First-principles data

With RPBE//r²SCAN+rVV10, we obtain for the etch step *RuF4 + *F → RuF5(g) (the Ru is an adatom, and takes F from the terrace) on Ru(0001) with 1.0 F per nm² on its terrace (1.01 nm² cell) (remark: not checked against measurements; its electronic state is in doubt; other bonds change too) an activation barrier of 0.83 eV.